HSE06-D3(BJ)//r2SCAN+rVV10 run on a-SiO2 (4.1 OH/nm²), reaction O-[C4H12NSi]* + Ru(EtCp)(NC4H4) → O-Ru(NC4H4)* + [C4H12NSi]EtCp (Ru(EtCp)(NC4H4) = (ethylcyclopentadienyl)(pyrrolyl)ruthenium) at a full inhibitor layer of bis(dimethylamino)dimethylsilane (bound by SiMe2(NMe2)2 + H* → SiC4H12N* + C2H7N; 2.1 per nm²), less one molecule per cell,, in-plane cell area 1.45 nm² (remark: not checked against measurements; from a constrained structure, not a true saddle; one patch of a glass that a learned potential made; the reference layer relaxed to a lower form; the slab has a lower form) finished: transition-state energy relative to the separated reactants = 4.10 eV, activation barrier relative to the adsorbed state = 5.31 eV